Calculated properties

[RPBE+D3] In2PAs (Pm) (remark: doubtful: the gap is so narrow that the bands may be inverted): mean electron effective mass = 0.02 m_e